compound & space group & case & theory & remark & result \\
\hline
SeO₃ & Cmcm, orthorhombic & at a pressure of 1 GPa & r2SCAN+D3(BJ) & doubtful & mh* (harmonic average over directions) 2.749 m_0 \\
H₈NC₃Cl & P2₁/c, monoclinic & uniaxially strained by -1.2% along [010] & DD-RSH-CAM & - & computed energy gap 9.35 eV \\
SrAuAs & P6̄m2, hexagonal & ε_biax = +1.6% in the (0001) plane & DFT (LDA) & - & density of states within about 0.2 eV of the Fermi energy 0.039 states/eV per atom; energy relative to the unstrained structure 7.386 meV/atom; average in-plane stress (σxx + σyy)/2 (tensile > 0) 3.191 GPa \\
Pd₃Ni₃Ag₂AuIn₆ & R3, rhombohedral & - & vdW-DF2 & - & computed energy gap 0.00 eV \\
CoNi5Al & I4mm & on the lattice of CoCu5Al & DFT (r2SCAN) & - & computed energy gap 0.00 eV \\
C₅Cl₂BrI₂N & P2₁/c, monoclinic & - & rVV10 & - & compression modulus 14 GPa \\
ScTe₂ & Immm, orthorhombic & uniaxial strain ∥ [010]: +1.5%, transverse dimensions constant & MS-B86bl & - & density of states within about 0.2 eV of the Fermi energy 0.321 states/eV per atom \\
TaWSSe3 & P-3m1 & at 6 GPa & rVV10 & - & computed energy gap 0.00 eV \\
Sn₂Cd₂S₃Se & P4/mmm, tetragonal & - & DFT (r2SCAN) & - & density of states within about 0.2 eV of the Fermi energy 0.141 states/eV per atom \\
ZrHf₂Al₄ & I4/mmm, tetragonal & - & SevenNet-0 (machine-learned potential) & - & shear modulus (VRH average) 24.43 GPa; Young's modulus (Voigt–Reuss–Hill average) 67.85 GPa; elastic stiffness c11 177.0 GPa; elastic stiffness c12 98.07 GPa; elastic stiffness c13 68.09 GPa; elastic stiffness c33 122.2 GPa \\
Cu3AsSe4 & I-42m & - & hybrid DFT (HSE06) & - & density of states within about 0.2 eV of the Fermi energy 0.056 states/eV per atom \\
HfTi₂PdNi₃Sb₄ & Pm, monoclinic & - & hybrid DFT (HSE06) & - & E_form -0.60 eV per atom \\
V2InC & P63/mmc & - & DFT (r2SCAN) & - & volume per atom 13.3 Å³ per atom \\
V₁₂Ga₂SiGe & Fm3̄, cubic & - & vdW-DF2 & - & volume per atom 14.2 Å³ per atom \\
Ruddlesden-Popper Ba₂SnO₄ & - & - & hybrid DFT (HSE06) & - & computed energy gap 4.43 eV \\
CdZr3O & Cmcm & on the lattice of MgZr3O & PET-MAD-S 1.6 (machine-learned potential) & - & shear modulus (VRH average) 53.80 GPa; Young's modulus (Voigt–Reuss–Hill average) 139.7 GPa; Poisson's ratio νH in the Hill approximation 0.298; aggregate compressional wave velocity VP 5.092 km/s; aggregate shear-wave velocity VS 2.729 km/s; Debye temperature from elastic wave velocities 343.2 K \\
MoWCoNi2Si4 & C2 & C2 order with 0% unlike pairs & hybrid DFT (HSE06) & doubtful: it includes the strain energy of another functional's geometry & energy per atom referenced to the Cm atomic arrangement -1.380 meV/atom \\
C2H10N2OTe3W & P21/c & - & DFT (LDA) & - & electron band mass 1.73 m_0 \\
Hf₂S₂SeTe & Cm, monoclinic & at a pressure of 4 GPa & DFT (r2SCAN) & - & computed energy gap 0.00 eV \\
NbS₂ & R3̄m, rhombohedral & ε_biax = -1.2% in the (0001) plane & r2SCAN+D3(BJ) & - & strain along the (0001) plane normal 0.479 % \\
BaMgTe₂ & P4/mmm, tetragonal & - & SCAN & - & E_form -1.22 eV per atom \\
CBrN & R3m, rhombohedral & lattice fixed to that of CIN & HSE06+D3 & - & elastic stiffness c33 29.38 GPa; elastic stiffness c44 0.99 GPa; Poisson's ratio νH in the Hill approximation 0.161 \\
CB4Cl6O & R3m & - & G0W0+BSE & - & exciton binding energy (lowest direct state) 2.477 eV; lowest bright exciton energy 5.142 eV; BSE refractive index at 589 nm 1.670 \\
Au₂AlGaSe₄ & I222, orthorhombic & - & BEEF-vdW & doubtful: it relaxed to a cell whose proportions differ from the given one's by over 8% & E_form -0.51 eV per atom \\